Simulation summary

Fe2Pt4Pd3 [C2/m] by SevenNet-0 (machine-learned potential) -> formation energy per atom -0.12 eV/atom
Ba3Hf2VO9 [P-3m1, trigonal], neutral interstitial Hf (Hf_{i}), 30-atom cell by DFT-r2SCAN -> maximum host-atom displacement 0.982 Å
Z-phase TaCrN [P4/nmm], (100) surface, 12.0 Å film by DFT-PBEsol -> electronic density of states near the Fermi level (within about 0.2 eV) 0.529 states/eV per atom
Hf6PtAl2 [P-62m], Cd substituting for Al, 1 in 6 by DFT-PBEsol -> substitutional energy 1.19 eV
GdPt2In [P6_3/mmc, hexagonal] by DFT-PBEsol -> electronic density of states near the Fermi level (within about 0.2 eV) 0.526 states/eV per atom, spin polarization near the Fermi level -1.50 %, largest local magnetic moment (spin contribution) 7.005 μB
Cs2NaTiBr6 [Fm-3m], (110) surface, 15.4 Å film by DFT (LDA) -> WF 4.09 eV
Fe3PtNi3 [I4mm, tetragonal], (100) surface, 3.8 Å film by PET-OMat-S (machine-learned potential) (remark: doubtful: the cell's symmetry or starting geometry may have kept it from a lower structure) -> E_surf 2.24 J/m²
namansilite (NaMnSi2O6) by DFT-r2SCAN -> formation energy per atom -2.67 eV/atom
ZrCuSn [P31m], neutral Cu-on-Sn antisite (3-fold site), 27-atom cell by DFT-HSE06 -> electronic density of states near the Fermi level (within about 0.4 eV) 0.364 states/eV per atom
ordered In0.6Al0.4Sb [I-4m2, tetragonal], (100) surface, 9.0 Å film by DFT-HSE06 -> EA 3.74 eV
ordered Hf0.6Ti0.4C [C2/m, monoclinic], Nb atom occupying a Ti lattice site (Nb_{Ti}), 1 in 6 by DFT-HSE06 (remark: doubtful: it includes the strain energy of another functional's geometry) -> substitutional energy 0.01 eV
Ti5Ru6Al [Immm, orthorhombic], neutral vacancy on the Ru sublattice (V_{Ru}) (next to 1 Al and 7 Ti), 24-atom cell by DFT-HSE06 (remark: doubtful: the average over energy may be far from the value at the Fermi level itself, and can even change the other way) -> electronic density of states near the Fermi level (within about 0.4 eV) 0.359 states/eV per atom